Simulation summary

[transition-state theory on r2SCAN+rVV10 (no better than guessing on published processes)] pristine Mo(110) compared to a-SiO2 with a surface OH density of 4.1 per nm², initial uptake of tricarbonyl(trimethylenemethane)ruthenium after the inhibitor 3-hexyne (100 Pa; a full layer wherever it stays), precursor at 10 Pa (remark: this method missed its lab check on sticking probabilities; first steps on ideal surfaces, not a film's selectivity; one patch of a glass that a learned potential made; the reference surface relaxed to a lower form; the slab has a lower form; this approach missed its lab check on selectivity; uptake on Mo(110) is rough): log10 of the uptake selectivity for Mo(110) over SiO2 (ratio of rates) at 150 °C = -14.1